{"compound": "Mg2SeTe", "space_group": "P4/mmm, No. 123", "system": "antimony atom occupying a tellurium lattice site (SbTe), 1 in every 8 substituted", "method": "BLYP", "ΔE_sub [eV]": 2.0}
{"compound": "Rb6HgS4", "space_group": "P63mc", "system": "N substituting for S (8-fold site), 1 in 16", "method": "GGA-PBEsol", "remark": "doubtful", "calculated maximum gap around the Fermi energy [eV]": 0.484}
{"compound": "Zr2Fe2In", "space_group": "P4/mbm", "system": "Na substituting for Zr, 1 in 12", "method": "r²SCAN", "DOS within ~0.4 eV of EF [states/eV per atom]": 0.718, "near-EF spin polarization [%]": -12.32, "total spin magnetic moment of the cell [μB]": 21.85, "largest local magnetic moment (spin contribution) [μB]": 2.540}
{"compound": "MnPt14Pd", "space_group": "P4/mmm", "system": "neutral Pt vacancy (site 4 of 5), 32-atom cell", "method": "HSE", "DOS within ~0.4 eV of EF [states/eV per atom]": 0.731, "near-EF spin polarization [%]": -22.79, "largest local magnetic moment (spin contribution) [μB]": 4.366}
{"compound": "NbCrN", "space_group": "P4/nmm", "method": "PBEsol+DMFT", "max. long-lived d moment (PM state) [μB]": 0.111, "largest equal-time local magnetic moment of any d shell [μB]": 1.916}
{"compound": "wolframite-type InVO4", "space_group": "P2/c, No. 13", "system": "gallium atom occupying a vanadium lattice site (Ga_{V}), 1 in every 4 substituted", "method": "r2SCAN+D3(BJ)", "ΔE_sub [eV]": 6.2}
{"compound": "Cu2Al(001) surface", "space_group": "I41/amd, No. 141", "system": "16.7 Å thick layer", "method": "PET-OMat-S (machine-learned potential)", "E_surf [J/m^2]": 1.4}
{"compound": "Mg4RhNi", "space_group": "I422, No. 97", "system": "neutral nickel-on-magnesium antisite (NiMg), 24-atom host supercell", "method": "r²SCAN", "mean outward NN displacement Δr around the defect [Å]": -0.064, "max. displacement of host atoms [Å]": 0.196}
{"compound": "Ca4Mg(001) surface", "space_group": "P-421c, No. 114", "system": "15.4 Å thick layer", "method": "HSE", "remark": "doubtful: it includes the strain energy of another functional's geometry", "E_surf [J/m^2]": 0.6}
{"compound": "Co3CuAl2", "space_group": "P4mm", "system": "neutral Cu vacancy, 24-atom cell", "method": "GGA-PBEsol", "DOS within ~0.4 eV of EF [states/eV per atom]": 0.928, "near-EF spin polarization [%]": -22.98, "total spin magnetic moment of the cell [μB]": 9.22, "largest local magnetic moment (spin contribution) [μB]": 1.389}
{"compound": "hexagonal WSi2", "space_group": "P6222", "system": "Pd substituting for Si, 1 in 18", "method": "TM", "remark": "doubtful: it includes the strain energy of another functional's geometry", "ΔE_sub [eV]": 0.7}
{"compound": "La5CoSn", "space_group": "P4/mmm, No. 123", "method": "PBEsol+DMFT", "max. long-lived d moment (PM state) [μB]": 0.282, "largest equal-time local magnetic moment of any d shell [μB]": 1.509}
{"compound": "Ba2HgAsP", "space_group": "Cmc21, No. 36", "method": "WC", "remark": "doubtful: it includes the strain energy of another functional's geometry", "ΔEf [eV/atom]": -0.9}
{"compound": "HfWMo2Si8", "space_group": "Cmmm", "method": "SOGGA", "DOS within ~0.4 eV of EF [states/eV per atom]": 0.219}
{"compound": "Rb2NbSeCl5", "space_group": "I4mm, No. 107", "method": "HSE", "calculated maximum gap around the Fermi energy [eV]": 2.598, "calculated ε(lowest unoccupied) − ε(highest occupied) [eV]": 2.598}
{"compound": "α-TeO2", "system": "hydrogen atom occupying an oxygen lattice site (HO), 1 in every 16 substituted", "method": "optPBE-vdW", "calculated maximum gap around the Fermi energy [eV]": 1.665, "calculated ε(lowest unoccupied) − ε(highest occupied) [eV]": 0.283, "experiment": "undoped TeO2 (α, P41212): optical gap = 3.75 eV"}
{"compound": "HfPd9Sn2", "space_group": "P4/mmm, No. 123", "method": "revTPSS", "DOS within ~0.4 eV of EF [states/eV per atom]": 0.266}
{"compound": "Ba6O5F(010) surface", "space_group": "C2/m, No. 12", "system": "17.4 Å thick layer", "method": "GGA-PBEsol", "DOS within ~0.2 eV of EF [states/eV per atom]": 0.271}
{"compound": "intermetallic UPd2Al3", "space_group": "P6/mmm", "system": "neutral Pd-on-U antisite, supercell size: 36 atoms", "method": "PBEsol+D3(BJ)", "remark": "not the ground state", "DOS within ~0.4 eV of EF [states/eV per atom]": 1.175, "near-EF spin polarization [%]": 57.76, "total spin magnetic moment of the cell [μB]": 10.54, "largest local magnetic moment (spin contribution) [μB]": 1.936}
{"compound": "In5NP2Sb2", "space_group": "R3m, No. 160", "method": "GGA-PBEsol", "compression modulus [GPa]": 57}
{"compound": "Hf4GeC2P", "space_group": "P-6m2, No. 187", "system": "silicon atom occupying a carbon lattice site (SiC), 1 in every 8 substituted", "method": "r2SCAN+SOC", "remark": "doubtful: it includes the strain energy of another functional's geometry", "ΔE_sub [eV]": 2.7}
{"compound": "Ba2MgCu3As4", "space_group": "P-4m2", "system": "neutral Cu vacancy (4-fold site), 30-atom cell", "method": "r²SCAN", "mean outward NN displacement Δr around the defect [Å]": 0.129, "max. displacement of host atoms [Å]": 0.137}
{"compound": "In4Ga3As2Sb5", "space_group": "P1, No. 1", "system": "neutral indium vacancy (VIn) (site 2 of 4), 28-atom supercell, referenced to the pure elements", "method": "LDA", "remark": "doubtful: it includes the strain energy of another functional's geometry", "defect formation energy [eV]": 0.9}
{"compound": "Zr5In(010) surface", "space_group": "Cmmm, No. 65", "system": "13.6 Å thick layer", "method": "GGA-PBEsol", "work function [eV]": 4.0}
{"compound": "Ti3MoAlCo", "space_group": "Amm2, No. 38", "method": "GGA-PBEsol", "ΔEf [eV/atom]": -0.3}
{"compound": "Cd2HgTe3(100) surface", "space_group": "Pmn21, No. 31", "system": "4.6 Å thick layer", "method": "optB88-vdW", "ionization potential (IP) [eV]": 5.4}
{"compound": "MgRuO4", "space_group": "P21/c, No. 14", "method": "GGA-PBEsol", "compression modulus [GPa]": 140}
{"compound": "Sr2NF(001) surface", "space_group": "Fd-3m, No. 227", "system": "5.3 Å thick layer", "method": "HSE", "calculated band-gap energy [eV]": 1.4}
{"compound": "Ga2Al2P3Sb", "space_group": "C2, No. 5", "system": "neutral phosphorus-on-aluminum antisite (PAl), 32-atom supercell, referenced to the pure elements", "method": "PET-OMat-S (machine-learned potential)", "defect formation energy [eV]": 2.4}
{"compound": "Sn2TeS6", "space_group": "P-31m, No. 162", "system": "ultrathin sheet, thickness of 2 layers", "method": "rVV10", "EA [eV]": 5.3}
{"compound": "Cs2IrClBr5", "space_group": "I4mm", "system": "(100) surface, 7.4 Å film", "method": "r²SCAN", "E_surf [J/m^2]": 0.1}
{"compound": "Li4Be2SnGe", "space_group": "P-4m2, No. 115", "method": "HSEsol", "calculated band-gap energy [eV]": 0.3}